Calculated properties

Task: estimate the optB88-vdW//r2SCAN+rVV10 result for the reaction O-H* + MoO2Cl2 → O-MoO2Cl* + HCl at a full inhibitor layer of phenylphosphonic acid (bound by PhPO3H2 + OH* → PC6H6O3* + H2O; 3.4 per nm²), less one molecule per cell, on OH-terminated amorphous SiO<sub>2</sub> (4.1 OH nm⁻²) (1.45 nm² cell) (remark: not checked against measurements; one patch of a glass that a learned potential made; the slab has a lower form).
Answer: TS energy relative to separated reactants 0.07 eV, E<sub>TS</sub> − E<sub>IS</sub>, with the adsorbed state as initial state (IS) 1.49 eV, reaction energy from the separated reactants to the adsorbed products 0.04 eV and reaction energy including product desorption, relative to the separated reactants 0.07 eV

Task: estimate the HSE06-D3(BJ)//r2SCAN+rVV10 result for trichloro(cyclopentadienyl)hafnium adsorbed on a full inhibitor layer of acetic acid (bound by AcOH + OH* → C2H3O2* + H2O; 6.7 per nm²), less one molecule per cell, on amorphous HfO2 with 6.7 OH per nm² (1.19 nm² cell) (remark: not checked against measurements; includes a rearrangement of the surface; one patch of a glass that a learned potential made).
Answer: energy of molecular adsorption, with negative values meaning bound -1.27 eV